{"compound": "FeNiSi4(11-20)", "space_group": "R-3m", "system": "3.8 Å thin film", "method": "DFT (PBE)", "remark": "doubtful", "average distance from each atom to its closest neighbor [angstrom]": 2.308, "geometric slab thickness excluding atomic radii [angstrom]": 2.104, "shortest interatomic distance d_min [angstrom]": 2.282}
{"compound": "SbAs", "space_group": "C2/m", "method": "DFT (PBE)", "near-Fermi-level density of states (DOS, window half-width ≈ 0.4 eV) [states/eV per atom]": 0.171}
{"compound": "L12 Fe3Pt(111)", "space_group": "Pm-3m", "system": "4.3 Å thin film", "method": "vdW-DF-cx", "WF [eV]": 4.69}
{"compound": "antifluorite Li2S(111)", "system": "16.5 Å thin film", "method": "revPBE+D3(BJ)", "calculated band gap Eg [eV]": 3.80}
{"compound": "ZrNiSi2", "space_group": "Pmn2_1", "method": "MACE-MPA-0 (machine-learned potential)", "enthalpy of formation [eV per atom]": -0.64}
{"compound": "MoAs(110)", "space_group": "I4_1md", "system": "4.7 Å thin film", "method": "DFT (PBEsol)", "surface energy γ [J/m²]": 1.51}
{"compound": "C14 HfAl2", "space_group": "P63/mmc", "system": "neutral Hf vacancy, 36-atom cell, Hf-rich", "method": "LAK", "remark": "doubtful: it includes the strain energy of another functional's geometry", "energy of formation [eV]": 3.02}
{"compound": "Cu2InScO4(11-20)", "space_group": "P-3m1", "system": "8.3 Å thin film", "method": "MACE-MPA-0 (machine-learned potential)", "surface energy γ [J/m²]": 0.92}
{"compound": "Zn3Tl3AlGa2O12", "space_group": "Cm", "method": "RPBE+U", "electron effective mass m* [m0]": 0.18}
{"compound": "ordered Cd0.5Zn0.5S", "space_group": "P3m1", "system": "Se_{S} (next to 3 Cd and 1 Zn), substitution level 1/18", "method": "DFT (PBEsol)", "length of lattice vector a [angstrom]": 3.946, "c-axis lattice parameter [angstrom]": 6.553, "average bond length at the dopant site (4 nearest neighbors) [angstrom]": 2.534, "per-atom volume change ΔV/V0 [%]": 0.773}
{"compound": "InN", "space_group": "F-43m", "system": "(110) surface, 7.1 Å film", "method": "DFT (PBEsol)", "electron affinity χ [eV]": 4.69, "measured": "InN (P63mc): electron affinity 5.8 eV"}
{"compound": "TaSi3C4", "space_group": "Cm", "system": "neutral V_{Si} (site 1 of 3), 24 atoms per supercell", "method": "DFT (PBEsol)", "near-Fermi-level density of states (DOS, window half-width ≈ 0.4 eV) [states/eV per atom]": 0.306}